We ran DFT-HSE06 on a TiTaIr2(1 1 0) slab [P4/mmm] (8.2 Å thick) (remark: doubtful: it includes the strain energy of another functional's geometry) and found that its E_surf is 2.92 J m⁻².
We ran DFT-PBEsol on the (010) surface of Ta2W4Mo [Cm] (6.7 Å film) and found that its E_surf is 3.45 J m⁻².